{"formula": "In2Al4As4BiP", "sg": "P3m1", "case": "3 GPa", "xc": "GGA-PBEsol", "density of states within about 0.4 eV of the Fermi level [states/eV per atom]": 0.152}
{"formula": "Ni8GeSi7", "sg": "Pm", "case": "ε_biax = +2% in the (100) plane", "xc": "TPSS", "density of states within about 0.4 eV of the Fermi level [states/eV per atom]": 0.267}
{"formula": "AlMoTi2C2", "sg": "P63mc", "case": "ε_biax = -2% in the (11-20) plane", "xc": "r²SCAN", "density of states within about 0.4 eV of the Fermi level [states/eV per atom]": 0.326, "energy relative to the unstrained cell [meV/atom]": 13.78, "mean in-plane stress, positive in tension [GPa]": -9.063}
{"formula": "Ruddlesden-Popper Fe2Sr3O6", "sg": "I4/mmm", "case": "ε_biax = -1.2% in the (110) plane", "xc": "GGA-PBE", "remark": "doubtful", "density of states within about 0.4 eV of the Fermi level [states/eV per atom]": 0.343, "spin polarisation near the Fermi level [%]": -56.33}
{"formula": "SnMo2WTe8", "sg": "Pm", "case": "4 GPa", "xc": "r²SCAN", "density of states within about 0.4 eV of the Fermi level [states/eV per atom]": 0.440}
{"formula": "Pd8CoFe2Mn", "sg": "Pmm2", "xc": "GGA-PBE", "density of states within about 0.4 eV of the Fermi level [states/eV per atom]": 0.814, "spin polarisation near the Fermi level [%]": -42.41, "largest spin moment on one atom [μB]": 3.829}
{"formula": "SnVTe4", "sg": "P3m1", "case": "AFM, alternating (10-10) planes", "xc": "LDA", "density of states within about 0.4 eV of the Fermi level [states/eV per atom]": 0.831, "largest spin moment on one atom [μB]": 1.613}
{"formula": "Mo2WNbS8", "sg": "P3m1", "case": "uniaxially strained by +1.5% along [1-100], zero transverse strain", "xc": "GFN1-xTB (tight binding)", "density of states within about 0.4 eV of the Fermi level [states/eV per atom]": 0.238, "energy relative to the unstrained cell [meV/atom]": 1.884, "uniaxial stress, positive in tension [GPa]": 2.222}
{"formula": "Al3AgNi", "sg": "P3m1", "xc": "r2SCAN+rVV10", "density of states within about 0.4 eV of the Fermi level [states/eV per atom]": 0.209}
{"formula": "Sn2WZrS8", "sg": "C2/m", "xc": "r²SCAN", "density of states within about 0.4 eV of the Fermi level [states/eV per atom]": 0.357}
{"formula": "Sn2Pb3S7", "sg": "I4/mmm", "xc": "LDA", "remark": "doubtful", "density of states within about 0.4 eV of the Fermi level [states/eV per atom]": 0.196}
{"formula": "Pt7TiSi5Ge3", "sg": "Pm", "case": "uniaxial strain ε = +1.5% along [100]", "xc": "GGA-PBE", "density of states within about 0.4 eV of the Fermi level [states/eV per atom]": 0.408}
{"formula": "In6GaTe6Se", "sg": "R3m", "case": "+2% biaxial strain in the (0001) plane", "xc": "GGA-PBEsol", "density of states within about 0.4 eV of the Fermi level [states/eV per atom]": 0.413, "mean in-plane stress, positive in tension [GPa]": 1.164}
{"formula": "titanium aluminum carbide 312 MAX phase", "case": "ε_biax = +0.75% in the (0001) plane", "xc": "GGA-PBEsol", "density of states within about 0.4 eV of the Fermi level [states/eV per atom]": 0.324, "energy relative to the unstrained cell [meV/atom]": 1.749, "mean in-plane stress, positive in tension [GPa]": 3.039}
{"formula": "W3ReO12", "sg": "Im-3m", "xc": "GGA-PBEsol", "remark": "doubtful", "density of states within about 0.4 eV of the Fermi level [states/eV per atom]": 0.128}
{"formula": "Al9Pt2", "sg": "P21/c", "case": "ε_biax = +2.25% in the (001) plane", "xc": "GGA-PBE", "density of states within about 0.4 eV of the Fermi level [states/eV per atom]": 0.286}
{"formula": "HfMo2N3", "sg": "C2/m", "xc": "r²SCAN", "density of states within about 0.4 eV of the Fermi level [states/eV per atom]": 0.341}
{"formula": "Pt4SSe4Te3", "sg": "P3m1", "case": "ε_biax = +1.5% in the (0001) plane", "xc": "GGA-PBE", "remark": "doubtful: the average over energy may be far from the value at the Fermi level itself, and can even change the other way", "density of states within about 0.4 eV of the Fermi level [states/eV per atom]": 0.310}
{"formula": "Ta6AlSnC4", "sg": "P-6m2", "xc": "GGA-PBEsol", "density of states within about 0.4 eV of the Fermi level [states/eV per atom]": 0.344}
{"formula": "aluminum (Al)", "sg": "I4/mmm", "xc": "GGA-PBEsol", "density of states within about 0.4 eV of the Fermi level [states/eV per atom]": 0.396, "highest zone-centre vibration of the computed cell [cm⁻¹]": 357.2}
{"formula": "antimony (Sb)", "sg": "Pm-3m", "xc": "PBE+D3(BJ)", "density of states within about 0.4 eV of the Fermi level [states/eV per atom]": 0.516}
{"formula": "MoHfSe4", "sg": "P-3m1", "case": "ε_biax = +0.75% in the (0001) plane", "xc": "optB88-vdW", "density of states within about 0.4 eV of the Fermi level [states/eV per atom]": 0.191}
{"formula": "Ni5Co4Fe2Mn", "sg": "Pmm2", "case": "(001) biaxial strain, ε_∥ = +1.6%, ε_⊥ = 0", "xc": "GGA-PBE", "density of states within about 0.4 eV of the Fermi level [states/eV per atom]": 1.024, "spin polarisation near the Fermi level [%]": -42.81, "largest spin moment on one atom [μB]": 3.146, "mean in-plane stress, positive in tension [GPa]": 6.035}
{"formula": "aluminum antimonide (AlSb)", "sg": "Pmmn", "xc": "LDA", "density of states within about 0.4 eV of the Fermi level [states/eV per atom]": 0.465}